Computed values

With ωB97M-V/SMD//B3LYP-D4 with no outer waters, we obtain for Ge(C<sub>6</sub>H<sub>5</sub>O<sub>7</sub>)⁻ (aq) (distorted trigonal pyramidal, singlet, ligand bound by 1 alcohol O and 2 carboxyl O, protonated at carboxyl O; ligand, in any protonation state: citrate) a Ge–O(ligand alcohol) Wiberg bond index of 0.64, a lowest germanium–carboxyl oxygen Wiberg bond order of 0.53 and a highest Wiberg bond index for coordination of the ligand's carboxyl oxygen to germanium of 0.54.